## tetragonal InGaAl2Sb4 (P-4m2), at a pressure of 3 GPa
DFT-PBEsol results
minimum optical phonon frequency ω_min at the Γ point (imaginary modes negative): 32.07 cm^-1
average κL at 300 K: 10.72 W/m-K
in-plane (⊥ c) lattice thermal conductivity at 300 K: 11.87 W/m-K
κL along the c axis at 300 K: 8.410 W/m-K
average lattice thermal conductivity of the isotopically pure crystal at 300 K: 10.81 W/m-K

## B4 ZnO, +2.4% (10-10) biaxial strain
r²SCAN+D4 results
strain energy: 8.225 meV/atom
average in-plane stress (σxx + σyy)/2 (tensile > 0): 4.833 GPa

## orthorhombic Ru2CuAl3 (Cmmm)
rev-vdW-DF2 results
volume: 13.4 A^3/atom

## cubic NbCd3 (Pm-3m)
DFT-PBEsol results
electronic density of states near the Fermi level (within about 0.2 eV): 0.423 states/eV per atom
mean magnitude of the group velocity on the Fermi surface: 4.772 10⁵ m/s
direction-averaged ωp: 3.922 eV
ρ0λ averaged over transport directions: 17.77 10⁻¹⁶ Ω m²

## trigonal Hf2ZrS4Te2 (P3m1)
rVV10 results
volume: 25.5 A^3/atom

## monoclinic Pb3SnSSe3 (Cm)
hybrid DFT (HSE06) results
volume: 28.3 A^3/atom

## rhombohedral Mg5Se2Te3 (R3m)
DFT (LDA) results
average electron effective mass: 0.20 m0

## orthorhombic SnGe4 (Imma), -1.2% (100) biaxial strain
hybrid DFT (HSE06) results
strain energy: 3.371 meV/atom
average in-plane stress (σxx + σyy)/2 (tensile > 0): -1.824 GPa

## BaIrCoB2 (I-4m2)
DFT-PBEsol results
remark: doubtful: it relaxed to a cell whose proportions differ from the given one's by over 8%
electronic density of states near the Fermi level (within about 0.4 eV): 0.377 states/eV per atom
highest Γ-point phonon frequency of the simulation cell: 783.9 cm^-1

## rocksalt GaTe (Fm-3m), -2% strain applied along the [111] axis
PET-OMat-S (machine-learned potential) results
strain energy: 1.827 meV/atom
stress along the uniaxial loading direction (positive for tension): -1.081 GPa

## monoclinic Zn3Al (C2/m), +1% (010) biaxial strain
DFT (r2SCAN) results
remark: doubtful: the k-mesh, or the interpolation on it, may be too coarse
b: 2.890 Å
ρ: 6.144 g/cm3
maximum first-shell bond length around zinc: 2.890 Å
lattice strain perpendicular to the (010) planes: -0.907 %

## rhombohedral Ga4AlBN6 (R3), at a pressure of 6 GPa
DD-PBE0+SOC results
calculated smallest direct gap: 4.563 eV